aqueous [Fe(C3H2O4)(H2O)4], octahedral, quintet, ligand bound by 2 carboxyl O; ligand, in any protonation state: malonate by B3LYP-D4/C-PCM with no outer waters => shortest Fe–O bond distance to the ligand's carboxyl O 2.031 Å, Fe–O(ligand carboxyl) bond length (max.) 2.106 Å, minimum Fe–O(H2O) bond distance 2.171 Å, length of the longest iron–water bond 2.214 Å